| Formula | Space group | Functional | Equilibrium volume V0 within the random phase approximation (RPA) [Å^3/atom] |
|---|---|---|---|
| VCoB4 | P6/mmm, no. 191 | the RPA on the volume (on r²SCAN's orbitals) | 7.63 |